Computed values

At the r2SCAN level, an O atom (bonded to 2 In, 1 Ga and 1 Zn; to 2 In and 1 Ga without the defect; 3.43 Å from the defect) at an O vacancy holding one H (charge +1; as H on metal; the missing O was bonded to 3 Ga and 1 Zn; nearest metals Ga at 2.1 Å, Zn at 2.2 Å, Ga at 2.4 Å, Ga at 2.5 Å and Ga at 3.1 Å) in amorphous InGaZnO4 of low density (5.53 g/cm³) (remark: not checked against measurements; a learned potential made the glass; the structure isn't a minimum in HSE06; without the cell's charged background, about 0.2 eV higher per unit of positive charge; with the core hole its sign may differ) shows an O 1s XPS binding energy shift (initial-state approximation) referenced to the mean of all O sites in the defect-free film of 0.06 eV and an initial-state O 1s core-level shift (CLS) from the same atom's binding energy in the pristine structure of 0.37 eV.

According to r2SCAN, an O atom (bonded to 4 In; 3.76 Å from the defect) at an O vacancy holding one H (charge +1; as H on metal; the missing O was bonded to 1 In and 2 Zn; nearest metals In at 1.8 Å, Zn at 2.1 Å, Zn at 2.7 Å, In at 3.6 Å and In at 3.6 Å) in amorphous In-Zn mixed oxide with a molar In-to-Zn ratio of 5:1 (remark: not checked against measurements; a learned potential made the glass; without the cell's charged background, about 0.2 eV higher per unit of positive charge; with the core hole its sign may differ) has an O 1s XPS binding energy shift (initial-state approximation) referenced to the mean of all O sites in the defect-free film of -0.02 eV and an initial-state O 1s core-level shift (CLS) from the same atom's binding energy in the pristine structure of 0.03 eV.

At the r2SCAN level, an O atom (bonded to 1 In and 2 Ga; 2.78 Å from the defect) at interstitial H (charge +1; as a hydroxyl; nearest metals Zn at 2.3 Å, Ga at 2.5 Å, In at 2.7 Å, Zn at 2.8 Å and Ga at 3.0 Å) in amorphous In-Ga-Zn oxide (In:Ga:Zn = 1:2:1) (remark: not checked against measurements; a learned potential made the glass; includes a lasting rearrangement of the glass; without the cell's charged background, about 0.2 eV higher per unit of positive charge; with the core hole its sign may differ) shows an O 1s XPS binding energy shift (initial-state approximation) referenced to the mean of all O sites in the defect-free film of 0.37 eV and an initial-state O 1s core-level shift (CLS) from the same atom's binding energy in the pristine structure of -0.06 eV.

At the r2SCAN level, an O atom (bonded to 2 In and 1 Zn; to 1 In, 1 Ga and 1 Zn without the defect; 2.95 Å from the defect) at an O vacancy holding two H (charge +2; as one H on metal and a hydroxyl; the missing O was bonded to 4 In; nearest metals In at 2.0 Å, In at 2.2 Å, In at 2.3 Å, In at 2.5 Å and Ga at 3.5 Å) in In-Ga-Zn oxide (amorphous, 3:1:2 metal atomic ratio) (remark: not checked against measurements; a learned potential made the glass; includes a lasting rearrangement of the glass; without the cell's charged background, about 0.2 eV higher per unit of positive charge; with the core hole its sign may differ) shows an O 1s XPS binding energy shift (initial-state approximation) referenced to the mean of all O sites in the defect-free film of -0.04 eV and an initial-state O 1s core-level shift (CLS) from the same atom's binding energy in the pristine structure of 0.12 eV.

According to r2SCAN, an O atom (bonded to 1 Ga and 2 Zn; to 1 In, 1 Ga and 2 Zn without the defect; 2.44 Å from the defect) at an O vacancy (charge +2; the missing O was bonded to 4 Zn; nearest metals Zn at 2.0 Å, Zn at 2.1 Å, Zn at 2.2 Å, Zn at 2.8 Å and Zn at 3.3 Å) in In-Ga-Zn oxide (amorphous, 1:1:4 metal atomic ratio) (remark: not checked against measurements; a learned potential made the glass; without the cell's charged background, about 0.2 eV higher per unit of positive charge; with the core hole its sign may differ) has an O 1s XPS binding energy shift (initial-state approximation) referenced to the mean of all O sites in the defect-free film of 0.34 eV and an initial-state O 1s core-level shift (CLS) from the same atom's binding energy in the pristine structure of 0.18 eV.

At the r2SCAN level, an O atom (bonded to 3 In and 1 Zn; 3.31 Å from the defect) at interstitial H (charge -1; as a hydroxyl; nearest metals Zn at 2.2 Å, In at 2.6 Å, Zn at 2.9 Å, In at 3.1 Å and In at 3.1 Å) in amorphous In-Zn mixed oxide with a molar In-to-Zn ratio of 2:1 (remark: not checked against measurements; a learned potential made the glass; the structure isn't a minimum in HSE06; it may ionize in a larger cell; metals trap two of the electrons, and in HSE06 such forms are almost never as stable as charge +1; includes a lasting rearrangement of the glass; without the cell's charged background, about 0.2 eV higher per unit of positive charge; with the core hole its sign may differ) shows an O 1s XPS binding energy shift (initial-state approximation) referenced to the mean of all O sites in the defect-free film of 0.04 eV and an initial-state O 1s core-level shift (CLS) from the same atom's binding energy in the pristine structure of -0.24 eV.

At the r2SCAN level, an O atom (bonded to 2 In, 1 Ga and 1 Zn; 3.98 Å from the defect) at interstitial H (charge -1; as H on metal; nearest metals In at 1.9 Å, In at 2.1 Å, In at 3.0 Å, Zn at 3.3 Å and Ga at 3.6 Å) in amorphous In-Ga-Zn oxide (In:Ga:Zn = 4:2:3) (remark: not checked against measurements; a learned potential made the glass; usually not the lowest form at this charge; without the cell's charged background, about 0.2 eV higher per unit of positive charge; with the core hole its sign may differ) shows an O 1s XPS binding energy shift (initial-state approximation) referenced to the mean of all O sites in the defect-free film of 0.34 eV and an initial-state O 1s core-level shift (CLS) from the same atom's binding energy in the pristine structure of 0.05 eV.